Calculated properties

crystal & symmetry & case & method & remark & A$_{iso}$(¹¹⁵In) [MHz] & ¹¹⁵In anisotropic HF coupling A$_{aniso}$ (A∥ = A$_{iso}$ + 2A_aniso) [MHz] \\
\hline
bixbyite In$_2$O$_3$ & - & oxygen–silicon defect pair ($\mathrm{O_{i}}$–$\mathrm{Si_{In}}$), charge 0, spin 1/2, on the In site with 6 O at a mean 2.19 Å, about C1 symmetry, nucleus: In with 6 O at 2.09 to 2.29 Å, 2.25 Å from the atom with the most spin & DD-PBE0 on HSE06 geometries & this charge is never the stable one; the isotropic part lacks core polarization & -71.4 & -2.34 \\
InGaZnO$_4$ & P2/m & hydrogen–lithium defect pair ($\mathrm{H_{i}}$–$\mathrm{Li_{Zn}}$), Ga and Zn ordered in rows, charge +1, spin 1/2, about C1 symmetry, nucleus: In with 6 O at 2.14 to 2.29 Å and 1 H at 2.41 Å, 4.75 Å from the atom with the most spin & PBEsol on HSE06 geometries & the isotropic part lacks core polarization & -34.6 & 0.83 \\